Calculated properties

## In3Ga3P4As2 (Pmm2)
HSE06 results
calculated width of the largest electronic gap close to EF: 1.281 eV
calculated occupied-unoccupied gap: 1.281 eV

## BaMg2S3 (Immm), neutral S-on-Mg antisite defect (S(Mg)), supercell size: 30 atoms
vdW-DF2 results
calculated width of the largest electronic gap close to EF: 1.712 eV
calculated occupied-unoccupied gap: 1.712 eV